First-principles data

scalar-relativistic r2SCAN gives a single gas-phase pair of neutral Cu and Zr atoms (μ < 0 if Zr is δ−, lowest-energy electronic solution found) a dipole moment (0.6 Å apart) of 4.38 D, a dipole moment (0.7 Å apart) of 4.22 D, a dipole moment (0.8 Å apart) of 4.76 D, a dipole moment (0.9 Å apart) of 5.15 D, a dipole moment (1 Å apart) of 5.31 D and a dipole moment (1.1 Å apart) of 5.24 D.